How well do first-principles methods describe Sm3MnAlS7 (P63)?

Lattice constant c. Calculations give 6.149 Å with DFT (PBE). Measurements give 6.1 Å.

Lattice constant a. Calculations give 9.874 Å with DFT (PBE). Experiment gives 9.791 Å.